Calculated properties

[HSE06 ΔSCF on r²SCAN+rVV10 geometries] amorphous SiO2 surface at a coverage of 4.1 F atoms per nm², N atom (bonded to 2 H and C, and to Si of the surface) of intact adsorbed BuNH2, coverage = 0.69/nm2 (remark: not checked against measurements; one small patch, and a learned potential made the glass; the surface is metastable, as it has a lower form): core-level N 1s binding-energy shift (relative to N bonded to 2 H and C in gaseous BuNH2) = 2.59 eV
[r²SCAN ΔSCF on HSE06 geometries] Si3N4 on the polar faces of GaN, N atom (bonded to 1 H at 1.04 Å, 1 N at 1.52 Å and 2 Si at 1.93 to 1.96 Å; 1.5 Å from the defect's centre; 2.2 Å into the amorphous Si3N4 from the interface at the Ga face (0001) of GaN) at an N dangling bond (backed by two Si and one Ga) (charge +1; 1.4 Å into the amorphous Si3N4 from the interface at the Ga face (0001) of GaN) in a stack (remark: atoms' shifts narrowly missed their lab check; one small model of the interface; includes this model's interface dipole): ΔBE(N 1s) vs. the interior average of defect-free GaN = 3.73 eV
[r²SCAN ΔSCF on r²SCAN+rVV10 geometries] Ru(0001), with a full layer of H in fcc hollows, N atom (in C8H23N2Si; bonded to H, 2 C and Si) of reacted SiH2(NEt2)2 (turned into C8H23N2Si (with H from the slab, on Ru)), coverage 0.63 per nm² (remark: not checked against measurements; other products may be lower): core-level N 1s binding-energy shift (relative to N bonded to 2 C and Si in gaseous SiH2(NEt2)2, after adding the adsorbate-free surface's work function) = 2.35 eV, initial-state part of the N 1s shift (relative to N bonded to 2 C and Si in gaseous SiH2(NEt2)2, after adding the adsorbate-free surface's work function) = 4.22 eV, final-state (screening) part of the N 1s shift (relative to N bonded to 2 C and Si in gaseous SiH2(NEt2)2, after adding the adsorbate-free surface's work function) = -1.87 eV
[PBEsol ΔSCF on r²SCAN+rVV10 geometries] NH2- and NH-covered beta-phase Si3N4(0001) (6.0 and 6.0 per nm², respectively), N atom (in a molecule with no bond to the surface; bonded to 2 H and C; accepting an H bond from N, donating 2 H bonds to N) of intact adsorbed (3-aminopropyl)triethoxysilane, coverage = 0.67/nm2 (remark: not checked against measurements): core-level N 1s binding-energy shift (relative to N bonded to 2 H and C in gaseous APTES) = -2.07 eV
[r²SCAN ΔSCF on HSE06 geometries] SiO2-on-Si3N4 structure, N atom (bonded to 3 Si at 1.68 to 1.77 Å; bonded to the added Si; 6.5 Å into the amorphous Si3N4 from the other interface) at interstitial Si (charge 0; 6.6 Å into the amorphous Si3N4 from the interface) in a stack (remark: atoms' shifts narrowly missed their lab check; one small model of the interface; includes a wider rearrangement of the stack; a bond of the stack has broken; not converged with the cell's size): N 1s CLS vs. mean BE inside defect-free a-Si3N4 = -0.61 eV
[r²SCAN ΔSCF on r²SCAN+rVV10 geometries] Si(111)-2×2 with adatoms plus rest atoms, clean, N atom (bonded to 2 H and C) of intact adsorbed aniline, coverage = 0.65/nm2 (remark: not checked against measurements; the real surface's full reconstruction is left out): N 1s core-level shift with respect to N bound to 2 H and C in gaseous aniline = -1.07 eV, initial-state part of the N 1s shift (relative to N bonded to 2 H and C in gaseous aniline) = 0.64 eV, final-state (screening) part of the N 1s shift (relative to N bonded to 2 H and C in gaseous aniline) = -1.71 eV
[PBEsol ΔSCF on r²SCAN geometries] hexagonal La2O3 (P-3m1), N–Hf defect pair (N_O–Hf_La), charge -2, on the O site with 4 La at 2.37 to 2.45 Å, atom: N with 1 Hf at 2.02 Å and 4 La at 2.44 to 3.28 Å, part of the defect (remark: such values missed their lab check): N 1s XPS chemical shift vs. N on the O site (q = -1) = 0.15 eV
[PBEsol ΔSCF on HSE06 geometries] Al0.25Ga0.75N grown pseudomorphically on GaN(0001), N atom (bonded to 4 Ga at 1.93 to 1.97 Å; 4.2 Å from the defect's centre; 1.6 Å into the GaN from the interface at the Ga face (0001) of GaN) at an N vacancy with added H (charge 0; 0.9 Å into the GaN from the interface at the Ga face (0001) of GaN) in a stack (remark: atoms' shifts narrowly missed their lab check; one small model of the interface; the alloy is an ordered stand-in): ΔBE(N 1s) vs. the interior average of defect-free GaN = -0.18 eV, N 1s ΔBE (initial-state part, ref. mean BE inside GaN without the defect) = -0.10 eV, final-state shift ΔE_fin(N 1s) relative to the defect-free GaN interior mean = -0.08 eV
[r²SCAN ΔSCF on HSE06 geometries] Al2O3/Al0.25Ga0.75N(0001), N atom (bonded to 2 Al at 1.92 to 1.99 Å and 2 Ga at 1.94 to 1.96 Å; 3.2 Å from the defect's centre; 0.8 Å into the Al0.25Ga0.75N from the interface at the N face (000-1) of Al0.25Ga0.75N) at an N dangling bond (backed by three Ga) with O in place of the N (charge 0; 1.2 Å into the Al0.25Ga0.75N from the interface at the N face (000-1) of Al0.25Ga0.75N) in a stack (remark: atoms' shifts narrowly missed their lab check; one small model of the interface; the glass has partly ordered): ΔEB(N 1s) relative to the same atom in the defect-free system = 0.09 eV
[PBEsol ΔSCF on r²SCAN+rVV10 geometries] hydroxylated monoclinic HfO2(-111), with 2.3 terminal OH and 2.3 bridging OH per nm², N atom (in C6H18N3Sn; bonded to 2 C and Sn, and to Hf of the surface; one of 2 alike) of the adsorbed product of the step O-H* + Sn(NMe2)4 → O-Sn(NMe2)3* + HNMe2, coverage 0.76 per nm² (remark: not checked against measurements; the product may have lower forms): N 1s binding energy shift with respect to N bound to 2 C and one Sn in gas-phase TDMASn = 0.00 eV
[r²SCAN ΔSCF] GaN, In–Al defect pair (In_Ga–Al_Ga), charge 0, atom: N with 1 Al at 1.87 Å, 2 Ga at 1.93 to 1.94 Å and 1 In at 2.11 Å, 1.9 Å from the defect (remark: such values missed their lab check): N 1s core-electron binding energy shift (ΔCEBE) relative to the pristine lattice = -0.25 eV, N 1s BE shift due to initial-state effects, relative to the perfect lattice = -0.33 eV, core-hole screening component of the nitrogen 1s XPS chemical shift vs. the defect-free crystal = 0.08 eV
[RPBE ΔSCF on r²SCAN+rVV10 geometries] bare Ti(0001), N atom (in H3N2; bonded to H and N, and to 3 Ti of the surface) of the adsorbed product of the step N2H4 → NHNH2* + H* (N2H4 dissociates at a bond to H), coverage 0.84 per nm² (remark: not checked against measurements; the product may have lower forms): N 1s binding energy shift with respect to N bound to 2 H and another N in gaseous N2H4 (adsorbate-free surface's work function added) = -2.46 eV
[PBEsol ΔSCF on r²SCAN geometries] o-Hf0.5Zr0.5O2 layer with TiN(111) contacts on both sides and a surplus of 5.6 O atoms per nm², N atom (bonded to 3 Ti at 1.93 to 2.00 Å and 1 Hf at 2.08 Å; 2.3 Å from the defect's centre; 0.7 Å outside the electrode's outer plane that the polarization points towards) at interstitial F (1.6 Å into the electrode from the electrode's outer plane that the polarization points towards) in a stack (remark: atoms' shifts narrowly missed their lab check; one small model of the interface; the oxide has a head-to-head domain wall; includes a wider rearrangement of the stack; atoms move off their sites; the defect has rebonded away from its first site): ΔEB(N 1s) relative to the same atom in the defect-free system = -1.57 eV, N 1s ΔBE, initial-state part (with defect minus without, same atom) = -1.64 eV, N 1s chemical shift due to final-state effects, relative to the same atom in the defect-free system = 0.07 eV
[RPBE ΔSCF on r²SCAN+rVV10 geometries] adsorbate-free cubic-phase TaN(100) with structural distortion, N atom (bonded to 3 H, and to Ta of the surface) of intact adsorbed NH3, coverage = 0.65/nm2 (remark: not checked against measurements; the thin slab distorts; the surface is metastable, as it has a lower form; the slab is probably too thin, so it may be 0.4 eV off): shift in N 1s core ionisation energy (binding energy plus adsorbate-free surface work function) relative to nitrogen attached to 3 H in NH3 gas = -1.35 eV
[PBEsol ΔSCF on HSE06 geometries] Al0.25Ga0.75N capped with Si3N4 on its polar surfaces, N atom (bonded to 3 Si at 1.65 to 1.71 Å; 4.6 Å from the defect's centre; 3.7 Å into the amorphous Si3N4 from the interface at the N face (000-1) of Al0.25Ga0.75N) at an N vacancy (charge -1; 0.8 Å into the Al0.25Ga0.75N from the interface at the N face (000-1) of Al0.25Ga0.75N) in a stack (remark: atoms' shifts narrowly missed their lab check; one small model of the interface; includes this model's interface dipole): ΔBE(N 1s) vs. the interior average of defect-free Al0.25Ga0.75N = -0.49 eV, N 1s ΔBE (initial-state part, ref. mean BE inside Al0.25Ga0.75N without the defect) = -1.31 eV, final-state shift ΔE_fin(N 1s) relative to the defect-free Al0.25Ga0.75N interior mean = 0.82 eV
[PBEsol ΔSCF on r²SCAN+rVV10 geometries] bare (110)-oriented tungsten surface, N atom (bonded to 2 C and Zr, and to W of the surface; one of 2 alike) of intact adsorbed ZrCp(NMe2)3, coverage = 0.88/nm2 (remark: not checked against measurements; partly dissociated, with a bond stretched by over 18%): core-level N 1s binding-energy shift (relative to N bonded to 2 C and Zr in gaseous ZrCp(NMe2)3, a mean over 3 such atoms, after adding the adsorbate-free surface's work function) = 0.78 eV